Calculated properties

| crystal | case | method | remark | maximum He penetration depth (measured from the highest target atom, negative above it) [angstrom] | minimum projectile–W distance along the trajectory [angstrom] | maximum W recoil energy in the slab [eV] |
|---|---|---|---|---|---|---|
| pristine tungsten (100) surface | one impact of a neutral 15 eV He atom, incident along the normal, on a line that passes 0.46 Å from W at the top and 1.80 Å from W 1.5 Å below the top, slab at 0 K | r²SCAN molecular dynamics | one trajectory, not a mean | -0.98 | 1.13 | 0.87 |